| crystal | space group | system | functional | remark | result | measured |
|---|---|---|---|---|---|---|
| Nb$_{4}$SnC$_{2}$P | P$\bar{6}$m2, No. 187 | Al$_{Sn}$, 1 in 4 | PBEsol | - | D(E) averaged from about 0.4 eV below to about 0.4 eV above E$_{F}$ 0.417 states/eV per atom | - |
| MnCo3Se4 | P-43m | Cr substituting for Mn, 1 in 4 | PBEsol+DMFT | - | highest long-lived on-site d-electron moment in the paramagnetic (PM) phase 1.046 μ_B; instantaneous d-shell moment (maximum over sites) 2.287 μ_B | - |
| TaWMo | I4mm, No. 107 | - | r²SCAN | - | formation energy from the elements -0.15 eV/atom | - |
| Ba$_{2}$F$_{5}$ | Ibam, No. 72 | - | vdW-DF2 | - | D(E) averaged from about 0.4 eV below to about 0.4 eV above E$_{F}$ 1.052 states/eV per atom | - |
| TiTaZnC | - | thin film exposing the (11$\bar{2}$0) face, about 9 Å thick (on the ordered crystal's own axes), with Hf for the outermost Ti | HSE06 | - | work function φ 3.04 eV | - |
| Mg$_{2}$TaN$_{3}$ | C2/c, No. 15 | - | PBEsol | - | formation energy from the elements -1.18 eV/atom | - |
| rhombohedral LN | R3c, No. 161 | Si$_{Li}$, 1 in 8 | SevenNet-0 (machine-learned potential) | - | ΔE$_{sub}$ 1.36 eV | - |
| Bi$_{2}$Se$_{3}$O$_{10}$ | C2/c, No. 15 | P$_{Se}$ (3-fold site), 1 in 6 | r²SCAN | - | ΔE$_{sub}$ -3.96 eV | - |
| Y5Ru2O12 | C2/m | - | PBEsol | - | maximum spin magnetic moment on a single atom 1.421 μ_B | - |
| Pb$_{3}$S$_{2}$Se | P2$_{1}$/m, No. 11 | - | WC | doubtful | directional harmonic mean hole mass ⟨1/m$_{h}$*⟩⁻¹ 0.119 m_0 | - |
| 1T''-niobium ditelluride | - | Cd$_{Nb}$ (site 2 of 2), 1 in 9 | HSE06 | - | ΔE$_{sub}$ 2.44 eV | - |
| ordered GeS$_{0.5}$Te$_{0.5}$ | Cc, No. 9 | Li$_{i}^{0}$, 32-atom cell, from the pure elements | PBEsol | - | formation enthalpy -0.37 eV | - |
| Co$_{5}$RuGe$_{2}$Si | Amm2, No. 38 | - | optB88-vdW | - | D(E) averaged from about 0.4 eV below to about 0.4 eV above E$_{F}$ 1.229 states/eV per atom; spin polarization around the Fermi energy -55.78 %; maximum spin magnetic moment on a single atom 1.145 μ_B | - |
| LaTaGe | P4/nmm, No. 129 | - | PBEsol | - | K$_{0}$ 83 GPa | - |
| Cs$_{2}$TiClBr$_{5}$(100) | I4mm, No. 107 | 11.2 Å film | HSE06 | - | CBM depth below vacuum 4.40 eV | - |
| SiC | - | P substituting for Si in a sheet, 4.17% P | r²SCAN | - | CBM depth below vacuum 2.60 eV | - |
| Sr$_{2}$MgBi$_{2}$ | Cmc2$_{1}$, No. 36 | - | PBEsol | without LO-TO splitting | top zone-centre optical mode 233 cm⁻¹ | - |
| SiTe | Cmc21 | sheet, 3 layers | HSE06+D3 | - | calculated E$_{g}$ 1.11 eV | bulk SiTe (amorphous): optical gap = 1.24 eV (mobility edge to mobility edge transition, pump-probe reflectivity) |
| Ag$_{3}$Sn | I4/mmm, No. 139 | Cd$_{Ag}$ (site 1 of 2), 1 in 24 | r²SCAN | - | ΔE$_{sub}$ 0.15 eV | - |
| Hg$_{2}$Tl$_{4}$TeO | P2/m, No. 10 | - | PBEsol | - | lattice parameter a 7.576 Å; b-axis lattice constant 4.104 Å; cell length c 7.711 Å; density 9.903 g/cm3; mean distance to the closest neighbouring atom 2.806 Å; average distance from Te to its 6 nearest neighbors 3.141 Å | - |
| baddeleyite titania | - | Cu$_{Ti}$, 1 in 8 | PBEsol | - | ΔE$_{sub}$ 9.88 eV | - |
| SrLa$_{2}$P(11$\bar{2}$0) | R3m, No. 160 | 6.1 Å film | MACE-MPA-0 (machine-learned potential) | - | surface energy 0.63 J m⁻² | - |
| ordered FeIn0.125Ga0.125Al0.75 | Fmmm | - | PBEsol+DMFT | - | calculated E$_{g}$ 0.00 eV | - |
| Ti6Pb2O | P-3m1 | - | LDA | - | D(E) averaged from about 0.4 eV below to about 0.4 eV above E$_{F}$ 1.098 states/eV per atom | - |